1. orthorhombic Ca2CdAs2 [Cmc2_1]: r²SCAN magnetization M 0.00 μB/atom
2. CsSb2F7 [C2]: PBE0 magnetization M 0.00 μB/atom
3. rhombohedral Li2PbSnF6 [R3m]: r²SCAN magnetization M 0.00 μB/atom
4. tetragonal LiDyPb2 [P4/mmm]: PBEsol (remark: 4f moments left out) magnetization M 0.00 μB/atom
5. KSeO2Cl [P21/m]: r²SCAN magnetization M 0.00 μB/atom
6. monoclinic Na2B2Se7 [C2/c]: r²SCAN+rVV10 magnetization M 0.00 μB/atom
7. trigonal Cs4Pd7H4 [P-3m1]: r²SCAN magnetization M 0.00 μB/atom
8. tetragonal Li2Te [P4/nmm]: r²SCAN+rVV10 magnetization M 0.00 μB/atom
9. Ca2LuSbO6 [P21/c]: r²SCAN magnetization M 0.00 μB/atom
10. monoclinic Th2MoC2 [P2_1/m]: r²SCAN magnetization M 0.00 μB/atom
11. tetragonal YPd2B2C [I4/mmm]: PBE magnetization M 0.00 μB/atom
12. LiAsF6·3H2O [P63mc]: r²SCAN+rVV10 magnetization M 0.00 μB/atom
13. hexagonal HoTiB4 [P6/mmm]: r²SCAN (remark: 4f moments left out) magnetization M 0.00 μB/atom
14. hexagonal SrBeGe [P6_3/mmc]: r²SCAN+rVV10 magnetization M 0.00 μB/atom
15. orthorhombic SnS [Cmc2_1]: r²SCAN+rVV10 magnetization M 0.00 μB/atom
16. tetragonal PbBi2Ta2O9 [I4/mmm]: r²SCAN magnetization M 0.00 μB/atom